Formula & Symmetry & Case & Method & Remark & Surface energy [J m-2] \\
\hline
Ca$_4$SiN$_4$(110) surface & #14 & - & r2SCAN & - & 1.18 \\
CaB2C2 & I4/mcm & (001) surface & r2SCAN & may be polar & 1.88 \\
PrY$_7$V$_8$O$_{32}$(001) surface & #82 & - & r2SCAN & - & 0.82 \\
LaAl4 & I4/mmm & (110) surface & r2SCAN+rVV10 & - & 1.01 \\
CsGaP(20$\bar{3}$) surface & #12 & - & r2SCAN+rVV10 & - & 0.17 \\
Ca$_8$HfTi$_7$O$_{24}$(121) surface & #87 & - & r2SCAN & - & 1.26 \\
Sr$_5$Sn$_2$Bi(102) surface & #140 & - & r2SCAN+rVV10 & - & 0.71 \\
TiCoNi$_2$(011) surface & #38 & - & r2SCAN & - & 2.57 \\
Rb$_2$SiAs$_2$(100) surface & #72 & - & r2SCAN & - & 0.23 \\
V$_6$MnGa(211) surface & #200 & - & r2SCAN & - & 2.61 \\
SrLaNiRuO$_6$(010) surface & #8 & - & r2SCAN & - & 1.38 \\
Zn$_2$Mn$_2$Nb$_2$O$_9$(10$\bar{1}$0) surface & #165 & - & r2SCAN & - & 0.94 \\
La3Pd2Tl3 & P-62m & (11-21) surface & r2SCAN+rVV10 & - & 1.00 \\
Ca$_2$TiWO$_6$(100) surface & #14 & - & r2SCAN+U+rVV10 & - & 1.64 \\
ZrNiGe$_2$(102) surface & #129 & - & r2SCAN & - & 1.50 \\
FePd6Au & P4/mmm & (113) surface & r2SCAN & - & 1.58 \\